Calculated properties

| Crystal | Functional | Remark | Result |
|---|---|---|---|
| GdScO3(001) deposited on NaCl(110), fit 3 | r²SCAN+rVV10 with HSE06 band edges | 4f levels left out | valence band lineup (GdScO3 measured from NaCl) 1.49 eV; conduction band lineup (GdScO3 measured from NaCl) 1.09 eV |
| ZnCdSe (Zn content 12.5%)/HgMgS (Hg content 68.75%) heterojunction on MgS0.3125Se0.6875(001) | HSE06 + SOC | - | conduction band lineup (Hg0.6875Mg0.3125S measured from Zn0.125Cd0.875Se) -0.384 eV; valence band lineup (Zn0.125Cd0.875Se measured from Hg0.6875Mg0.3125S) 0.329 eV; calculated band gap of Zn0.125Cd0.875Se 1.39 eV; calculated band gap of Hg0.6875Mg0.3125S 1.33 eV |
| AuSn(0001) on top of AgGaTe2(101) | r²SCAN+rVV10 with HSE06 band edges | this method failed a lab check: a barrier's change between two metals on one substrate | electron Schottky barrier 0.741 eV; hole Schottky barrier 0.318 eV |
| NdCd(111) deposited on TiSi2(010) (Fddd), fit 3 | r²SCAN+rVV10 | - | ideal work of separation 2.48 J/m²; shortest interatomic distance across the interface 2.66 angstrom; work function difference (NdCd minus TiSi2) -1.72 eV |